Computed values

With PBEsol + harmonic transition-state theory on rescaled r2SCAN geometries and vibrations, we obtain for Cl hopping between interstitial positions in tungsten carbide in P6̄m2, No. 187 (Cl on the C site with that C atom displaced, slowest direction (nearly isotropic)) (remark: not checked against measurements; the small cell strains the interstitial, raising its energy; the small cell strains the saddle, raising its energy; a lower path may have been missed; most of the impurity would be trapped at vacancies, so a measured diffusivity would be lower) a log10 of the diffusion coefficient in m²/s at 100 °C of -70.6, a log10 of the diffusion coefficient in m²/s at 400 °C of -42.1, a log10 of the diffusion coefficient in m²/s at 800 °C of -29.0, an effective activation energy of diffusivity, −k_B d(ln D)/d(1/T), at 400 °C of 4.72 eV and a common logarithm of the diffusion frequency factor D₀ in m²/s at 400 °C of -6.8.
Calculations on the (V_Al–Oᵢ) defect complex in scandium trialuminide in Pm3̄m, No. 221 (in a hole beside the vacant site) with r²SCAN (remark: not checked against measurements) yield a formation energy above that of the most favorable O site, at the Al-rich extreme where the formation energy of a native defect falls to zero of 1.51 eV, a formation energy above that of the most favorable O site, at the Sc-rich extreme where the formation energy of a native defect falls to zero of 0.43 eV and a formation energy above that of the most favorable O site, for chemical potentials at the middle of their allowed range of 0.86 eV.
Calculations on Al on Hf's site next to interstitial H in HfZrO4 in Pc (polar orthorhombic phase, Hf and Zr in alternate (001) planes, charge +1, spin 1/2, about C1 symmetry, nucleus: Al with 6 O at 1.86 to 2.14 Å and 1 H at 2.13 Å, part of the defect, 2.14 Å from the atom with the most spin) with HSE (remark: a lower, rearranged state exists; the isotropic part lacks core polarization) yield an isotropic ²⁷Al HFCC of -13.1 MHz and a ²⁷Al anisotropic hyperfine constant b (A∥ = a + 2b) of 0.97 MHz.
With r²SCAN, we obtain for 4H-SiC (P63mc) with Ti on 2.78% of the C sites (1.3×10²¹ cm⁻³) (periodic array of neutral dopants, site beside 4 Si (quasi-cubic), at the undoped r2SCAN lattice, site symmetry m, no spin-orbit coupling) (remark: not checked against measurements) a theoretical mean energy of the second-lowest Ti d level in the gap (above the valence band edge) of 1.86 eV, a theoretical bottom of the second-lowest Ti d level in the gap (above the valence band edge) of 1.66 eV, a theoretical top of the second-lowest Ti d level in the gap (above the valence band edge) of 1.97 eV, a filling of the second-lowest Ti d level in the gap of 100 % and a share on Ti of the second-lowest Ti d level in the gap of 48 %.
Calculations on the point defect Li_Ge in tetragonal germanium dioxide with DD-RSH-CAM (remark: the host's gap may be too wide) yield a (+1/0) CTL above the VBM of 1.71 eV, a (+1/0) CTL below the CBM of 3.48 eV, a (-2/-3) CTL above the VBM of 2.70 eV and a (-2/-3) CTL below the CBM of 2.50 eV.
With r2SCAN on HSE06 geometries, we obtain for the (Ta_Zr–Cl_O) defect complex in monoclinic zirconia (charge 0, spin 1, on the O site with 3 Zr at a mean 2.09 Å, about C1 symmetry, nucleus: Zr with 6 O at 2.03 to 2.26 Å and 1 Cl at 2.61 Å, 3.63 Å from the atom with the most spin) a local spin population from Voronoi analysis of 0.011 electrons.
Calculations on the reaction HfCpCl3* → Hf(cyclo[CCHCHCHCH])Cl3* + H* on Si-terminated HfSi(210) (axes b < c < a) with harmonic transition-state theory on RPBE//rev-vdW-DF2 (remark: an adsorbate's ring lies on the surface, and has nearly left its metal; the barrier may be too low, as DFT didn't follow the whole path) yield a log10 k_b (s⁻¹ per site, unit coverages) at 300 °C of 10.5.
Calculations on the wet-etch step in which HF in water breaks the Si-O bond of the SiO₂ cluster model Si(OH)F₂-OSiH₃ (6 added explicit waters, c(etchant) = 1 mol/L, along the associative path) with LC-ωPBE-D3(BJ)/SMD//B3LYP-D4 (remark: this method missed its lab check; the change with temperature is unreliable) yield a log10 of the Eyring rate constant per bond (s⁻¹) at 80 °C and 1 M etchant of 4.6.